{"compound": "KLaTi2O6", "space_group": "C2/c", "method": "r²SCAN", "calculated least direct gap [eV]": 4.68}